Formula & Symmetry & Case & Method & Remark & Result \\
\hline
CoFe₃Ta₂ & - & (101̄0) surface slab, about 12 Å thick (on the ordered crystal's own axes), with Mo for the outermost Fe & DFT (PBEsol) & - & average nearest-neighbor distance 2.443 Å; vertical distance between the top and bottom atoms 11.30 Å; d_NN between a substituted site and the rest of the film 2.459 Å \\
Ir₄BaSi₄ & I4/m, tetragonal & (001) facet, 8.2 Å film & r2SCAN meta-GGA & - & average nearest-neighbor distance 2.446 Å; slab thickness between the outermost nuclei 6.470 Å; minimum nearest-neighbour distance 2.295 Å \\
MgAu4Zn2Al & R-3m & (10-10) surface, 6.5 Å film & r2SCAN meta-GGA & - & average nearest-neighbor distance 2.628 Å; slab thickness between the outermost nuclei 5.555 Å; minimum nearest-neighbour distance 2.514 Å \\
In2SeS & Pmn21 & (110) surface, 3.8 Å film & HSE06 hybrid DFT & - & average nearest-neighbor distance 2.541 Å; slab thickness between the outermost nuclei 2.529 Å; minimum nearest-neighbour distance 2.467 Å \\
Ga₂MnMg₆ & - & (101̄0) surface slab, about 14 Å thick (on the ordered crystal's own axes), with Sn for the outermost Ga & DFT (PBEsol) & - & average nearest-neighbor distance 2.848 Å; vertical distance between the top and bottom atoms 12.16 Å; d_NN between a substituted site and the rest of the film 2.910 Å \\
CaSr₄Ba₇ & - & (101̄0) surface slab, about 12 Å thick (on the ordered crystal's own axes), with Eu for the outermost Ba & DFT (PBEsol) & doubtful: the cells may differ in a second way, such as a distortion that only some of them made, so their differences needn't come from the stated change & average nearest-neighbor distance 4.020 Å; vertical distance between the top and bottom atoms 8.847 Å; d_NN between a substituted site and the rest of the film 3.923 Å \\
Rh₉TaPu₂ & P3̄m1, trigonal & (0001) facet, 20.4 Å film & r2SCAN meta-GGA & - & average nearest-neighbor distance 2.729 Å; slab thickness between the outermost nuclei 18.43 Å; minimum nearest-neighbour distance 2.661 Å \\
Ga₂CuAu₃ & Pmmn, orthorhombic & (010) facet, 10.7 Å film & r2SCAN meta-GGA & - & average nearest-neighbor distance 2.578 Å; slab thickness between the outermost nuclei 8.762 Å; minimum nearest-neighbour distance 2.516 Å \\
ZnCd₂Te₃ & Cc, monoclinic & (010) facet, 20.2 Å film & HSE06 hybrid DFT & - & average nearest-neighbor distance 2.704 Å; slab thickness between the outermost nuclei 18.72 Å; minimum nearest-neighbour distance 2.601 Å \\
Al12Si & Im-3 & (001) surface, 11.4 Å film & r2SCAN meta-GGA & - & average nearest-neighbor distance 2.708 Å; slab thickness between the outermost nuclei 10.23 Å; minimum nearest-neighbour distance 2.643 Å \\
Ni₂Ru₅ & R3̄m, rhombohedral & (112̄0) facet, 5.3 Å film & r2SCAN meta-GGA & - & average nearest-neighbor distance 2.461 Å; slab thickness between the outermost nuclei 3.694 Å; minimum nearest-neighbour distance 2.432 Å \\
Bi₂SO₆ & C2/c, monoclinic & (001) facet, 11.7 Å film & HSE06 hybrid DFT & - & average nearest-neighbor distance 1.771 Å; slab thickness between the outermost nuclei 10.44 Å; minimum nearest-neighbour distance 1.463 Å \\
Al₃GaInAs₅ & Cm, monoclinic & (010) facet, 8.1 Å film & HSE06 hybrid DFT & - & average nearest-neighbor distance 2.455 Å; slab thickness between the outermost nuclei 6.841 Å; minimum nearest-neighbour distance 2.422 Å \\
Ti₃Hf₃GeSi₂ & P6̄2m, hexagonal & (101̄0) facet, 6.0 Å film & r2SCAN meta-GGA & - & average nearest-neighbor distance 2.647 Å; slab thickness between the outermost nuclei 4.645 Å; minimum nearest-neighbour distance 2.577 Å \\
Ti2GeN & R-3m & (11-20) surface, 4.5 Å film & r2SCAN meta-GGA & - & average nearest-neighbor distance 2.162 Å; slab thickness between the outermost nuclei 2.948 Å; minimum nearest-neighbour distance 1.967 Å \\
Zn₄Rh₂Mg₃ & C2/m, monoclinic & (001) facet, 7.7 Å film & r2SCAN meta-GGA & - & average nearest-neighbor distance 2.612 Å; slab thickness between the outermost nuclei 6.564 Å; minimum nearest-neighbour distance 2.604 Å \\
Ni₂CaP₄ & Fddd, orthorhombic & (010) facet, 9.2 Å film & r2SCAN meta-GGA & - & average nearest-neighbor distance 2.261 Å; slab thickness between the outermost nuclei 8.230 Å; minimum nearest-neighbour distance 2.120 Å \\
Rh₂MoTi₃ & P4/mmm, tetragonal & (110) facet, 6.6 Å film & r2SCAN meta-GGA & - & average nearest-neighbor distance 2.613 Å; slab thickness between the outermost nuclei 4.457 Å; minimum nearest-neighbour distance 2.520 Å \\
AlIn₂NiIr₂Ti₃ & - & (010) surface slab, about 13 Å thick (on the ordered crystal's own axes), with Pb for the outermost In & DFT (PBEsol) & - & average nearest-neighbor distance 2.547 Å; vertical distance between the top and bottom atoms 10.88 Å; d_NN between a substituted site and the rest of the film 2.819 Å \\
Mg₂SeTe & P4/mmm, tetragonal & (110) facet, 8.6 Å film & HSE06 hybrid DFT & - & average nearest-neighbor distance 2.754 Å; slab thickness between the outermost nuclei 6.294 Å; minimum nearest-neighbour distance 2.586 Å \\
AlNi₄Hf₂Mg & P3̄m1, trigonal & (101̄0) facet, 10.7 Å film & r2SCAN meta-GGA & - & average nearest-neighbor distance 2.449 Å; slab thickness between the outermost nuclei 9.374 Å; minimum nearest-neighbour distance 2.366 Å \\
InScN₂ & P3m1, trigonal & (112̄0) facet, 5.3 Å film & HSE06 hybrid DFT & - & average nearest-neighbor distance 2.047 Å; slab thickness between the outermost nuclei 3.672 Å; minimum nearest-neighbour distance 1.951 Å \\
Pt₂Ta & Pnma, orthorhombic & (001) facet, 4.3 Å film & r2SCAN meta-GGA & - & average nearest-neighbor distance 2.553 Å; slab thickness between the outermost nuclei 2.973 Å; minimum nearest-neighbour distance 2.516 Å \\
Ag3Al4 & R-3m & (11-20) surface, 5.9 Å film & r2SCAN meta-GGA & doubtful: the cells may differ in a second way, such as a distortion that only some of them made, so their differences needn't come from the stated change & average nearest-neighbor distance 2.598 Å; minimum nearest-neighbour distance 2.576 Å \\
Cr5MnRh6 & Cmmm & (010) surface, 16.9 Å film & DFT (PBEsol) & not the ground state; doubtful & average nearest-neighbor distance 2.564 Å; slab thickness between the outermost nuclei 15.14 Å; minimum nearest-neighbour distance 2.501 Å \\
SnVS₄ & Pmn2₁, orthorhombic & ultrathin sheet, 1 layer & r2SCAN+D3(BJ) & - & average nearest-neighbor distance 2.412 Å; vertical distance between the top and bottom atoms 2.860 Å; cell parameter a 3.463 Å; b 6.230 Å \\
In2AuCoSb2 & - & (11-20) film, about 9 Å thick (on the ordered crystal's own axes), with Sn for the outermost In & DFT (PBEsol) & - & average nearest-neighbor distance 2.597 Å; vertical distance between the top and bottom atoms 6.823 Å; d_NN between a substituted site and the rest of the film 2.679 Å \\
GaNi₄Zr₂Sb & P3̄m1, trigonal & (101̄0) facet, 7.1 Å film & r2SCAN meta-GGA & - & average nearest-neighbor distance 2.431 Å; slab thickness between the outermost nuclei 5.674 Å; minimum nearest-neighbour distance 2.341 Å \\
Hf₄Sb₂AsP & P3̄m1, trigonal & (112̄0) facet, 9.5 Å film & r2SCAN meta-GGA & - & average nearest-neighbor distance 2.612 Å; slab thickness between the outermost nuclei 8.345 Å; minimum nearest-neighbour distance 2.453 Å \\
Ga₄PtIr₃ & P4/mmm, tetragonal & (110) facet, 8.2 Å film & r2SCAN meta-GGA & - & average nearest-neighbor distance 2.566 Å; slab thickness between the outermost nuclei 6.880 Å; minimum nearest-neighbour distance 2.475 Å \\
Pd₃S₂ & R32, rhombohedral & (101̄1) facet, 8.7 Å film & r2SCAN meta-GGA & - & average nearest-neighbor distance 2.386 Å; slab thickness between the outermost nuclei 6.527 Å; minimum nearest-neighbour distance 2.357 Å \\
AlBAs₂ & R3m, rhombohedral & (112̄0) facet, 5.5 Å film & r2SCAN meta-GGA & - & average nearest-neighbor distance 2.137 Å; slab thickness between the outermost nuclei 4.636 Å; minimum nearest-neighbour distance 1.719 Å \\